{"formula": "clean (100) surface of TiN", "case": "reaction AlHMe2 → C2H6Al* + H* (by C-H scission, on the surface's metal atoms; AlHMe2 = hydridodimethylaluminium) at a full inhibitor layer of butanethiol (bound by BuSH → C4H9S* + ½ H2; 5.6 per nm²), less one molecule per cell,, lateral cell area 1.78 nm², under 10 Pa of gas", "xc": "transition-state theory on optB88-vdW//r2SCAN+rVV10", "remark": "not checked against measurements; assumes that the H is carried off; from a constrained structure, not a true saddle; other bonds change too; the inhibitors move aside, over an unknown barrier; the reference layer relaxed to a lower form; with estimated vibrations", "log10 of net reaction events per site per second at 150 °C, disregarding competing reactions": -4.4, "log10 of net reaction events per site per second at 250 °C, disregarding competing reactions": -4.0, "log10 of net reaction events per site per second at 350 °C, disregarding competing reactions": -3.8}
{"formula": "amorphous HfO2 surface bearing 6.7 OH groups per nm²", "case": "reaction O-[C3H9Si]* + Hf(OtBu)4 → O-Hf(OtBu)3* + [C3H9Si]OtBu (Hf(OtBu)4 = tetrakis(tert-butoxo)hafnium) at a full inhibitor layer of (dimethylamino)trimethylsilane (bound by SiMe3(NMe2) + H* → SiC3H9* + C2H7N; 2.5 per nm²), lateral cell area 1.19 nm², under 10 Pa of gas", "xc": "transition-state theory on r2SCAN+rVV10", "remark": "not checked against measurements; crowded by its periodic images; one patch of a glass that a learned potential made; with estimated vibrations", "log10 of net reaction events per site per second at 150 °C, disregarding competing reactions": -19.9, "log10 of net reaction events per site per second at 250 °C, disregarding competing reactions": -17.4, "log10 of net reaction events per site per second at 350 °C, disregarding competing reactions": -15.6}
{"formula": "amorphous SiO2 surface bearing 4.1 OH groups per nm²", "case": "reaction CCTBA → Co2(CO)5(C6H10)* + CO (CCTBA = dicobalt hexacarbonyl tert-butylacetylene) at a full inhibitor layer of (dimethylamino)trimethylsilane (bound by SiMe3(NMe2) + H* → SiC3H9* + C2H7N; 2.8 per nm²), lateral cell area 1.45 nm², under 10 Pa of gas", "xc": "transition-state theory on optB88-vdW//r2SCAN+rVV10", "remark": "not checked against measurements; from a constrained structure, not a true saddle; one patch of a glass that a learned potential made; the final products' energy is unknown; the slab has a lower form; with estimated vibrations", "log10 of net reaction events per site per second at 150 °C, disregarding competing reactions": -39.0, "log10 of net reaction events per site per second at 250 °C, disregarding competing reactions": -31.7, "log10 of net reaction events per site per second at 350 °C, disregarding competing reactions": -26.6}
{"formula": "bare Cu(100)", "case": "reaction [C4H9S]* + HfCl4 → Cl* + [C4H9S]HfCl3 at a full inhibitor layer of butanethiol (bound by BuSH → C4H9S* + ½ H2; 5.9 per nm²), 1.01 nm² cell, gas at 10 Pa", "xc": "transition-state theory on rev-vdW-DF2//r2SCAN+rVV10", "remark": "not checked against measurements; a higher saddle may lie on the way; from a constrained structure, not a true saddle; the true top may be higher; with estimated vibrations", "log10 of net reaction events per site per second at 150 °C, disregarding competing reactions": -25.8, "log10 of net reaction events per site per second at 250 °C, disregarding competing reactions": -20.8, "log10 of net reaction events per site per second at 350 °C, disregarding competing reactions": -17.4}